crystal & symmetry & case & functional & remark & result \\
\hline
intermetallic Sr$_2$Au$_3$Al$_6$ & P31m, no. 157 & La replacing Sr, site fraction 1/6 & AM05 & - & density of states within about 0.4 eV of the Fermi level 0.433 states/eV per atom \\
MgTl2SiTe4 & I-42m & (100) surface, 16.7 Å film & r2SCAN+SOC & - & ionization potential 5.60 eV \\
(1 1 0) intermetallic Ru$_2$AuAl$_3$ surface & P4/mmm, no. 123 & 10.9 Å slab & r2SCAN+SOC & - & work function 4.80 eV \\
barium selenide (BaSe$_3$) & Pc, no. 7 & Bi replacing Se (site 3 of 3), site fraction 1/24 & rMS-RPBEl & doubtful: it includes the strain energy of another functional's geometry & substitution energy 1.25 eV \\